Formula & Case & Method & Remark & Result \\
\hline
the gas-phase ligand exchange WBr5 + SiH2I2 → WBr4I + SiH2BrI & - & ωB97X-D3(BJ) & - & ΔS‡(298 K, 1 bar) relative to separated reactants on the doublet surface -197.3 J/(mol K); ZPE correction to the doublet barrier height measured from the isolated reactants 2.6 kJ/mol \\
the gas-phase ligand exchange SnH(CH3)3 + SiH4 → SnH2(CH3)2 + SiH3CH3 & - & ωB97X-D3(BJ) & - & activation entropy at 298 K and 1 bar relative to the separated reactants on the singlet surface -144.8 J/(mol K); zero-point vibrational energy contribution to the enthalpy of activation from separated reactants along the singlet path 5.9 kJ/mol \\
the gas-phase protolysis Nb((CH3)3CN)(N(CH3)2)3 + CH3CH(CH3)OH → Nb(CH3CH(CH3)O)((CH3)3CN)(N(CH3)2)2 + HN(CH3)2 & - & ωB97X-D3(BJ) & - & activation entropy at 298 K and 1 bar relative to the separated reactants on the singlet surface -193.3 J/(mol K); zero-point vibrational energy contribution to the enthalpy of activation from separated reactants along the singlet path -4.0 kJ/mol \\
protonolysis reaction MoCl5(g) + PH3(g) → Mo(PH2)Cl4(g) + HCl(g) & - & ωB97X-D3(BJ) & - & ΔS‡(298 K, 1 bar) relative to separated reactants on the doublet surface -157.9 J/(mol K); ZPE correction to the doublet barrier height measured from the isolated reactants -1.1 kJ/mol \\
the gas-phase reaction TaCl4(NMe2) → TaHCl4 + MeN=CH2 & - & PBE0-D3(BJ) & not checked against measurements; the saddle lies below the separated products & ΔS^‡ for one step at 298 K, 1 bar -6 J/(mol K) \\
gas-phase reaction Al(CH3CH(CH2)CH3)2(Me-amd) → Al(CH3CH(CH2)CH2)(Me-amd) + CH3CH(CH3)CH3 & Me-amd: N,N'-dimethylacetamidinate & PBE0-D3(BJ) & the same calculation in ωB97M-V missed its lab check on main-group barriers & activation entropy ΔS‡ at 298 K, 1 bar, one step -12 J/(mol K) \\
gas-phase ligand-exchange reaction RuCl4 + SiH2I2 → RuCl3I + SiH2ClI & - & ωB97X-D3(BJ) & a ground state's spin is unsure & activation entropy at 298 K and 1 bar relative to the separated reactants on the singlet surface -176.8 J/(mol K); zero-point vibrational energy contribution to the enthalpy of activation from separated reactants along the singlet path 3.3 kJ/mol \\
the gas-phase protolysis Co(CH2CHCH2)(CO)3 + (CH3)3CNH2 → Co((CH3)3CNH)(CO)3 + CH3CHCH2 & - & ωB97X-D3(BJ) & - & ΔS_act at 298 K and 1 bar (triplet PES, separated reactants as reference) -145.1 J/(mol K); ΔZPE‡ relative to separated reactants (triplet path) -20.8 kJ/mol \\
protonolysis reaction CrO2Cl2(g) + N2H4(g) → CrO2(NH2NH)Cl(g) + HCl(g) & - & ωB97X-D3(BJ) & - & activation entropy at 298 K and 1 bar relative to the separated reactants on the singlet surface -180.2 J/(mol K); zero-point vibrational energy contribution to the enthalpy of activation from separated reactants along the singlet path 4.0 kJ/mol \\
gas-phase abstraction Rh(EtCp)(chd) + CH3 → Rh(cyclo[C(CHCH3)CHCHCHCH])(chd) + CH4 & chd: 1,3-cyclohexadiene & ωB97X-D3(BJ) & - & ΔS‡(298 K, 1 bar) relative to separated reactants on the doublet surface -134.7 J/(mol K); ZPE correction to the doublet barrier height measured from the isolated reactants -3.6 kJ/mol \\
gas-phase reaction Mo(CO)5 + Si(OH)3(Si(OH)3) → Mo(Si(OH)3)2(CO)5 & second reactant: a molecular model of an oxygen vacancy, which is an Si-Si bond; surface modeled: silica & ωB97X-D3(BJ) (ωB97X-V for some structures) & - & activation entropy at 298 K and 1 bar relative to the separated reactants on the singlet surface -200.6 J/(mol K); zero-point vibrational energy contribution to the enthalpy of activation from separated reactants along the singlet path 4.4 kJ/mol \\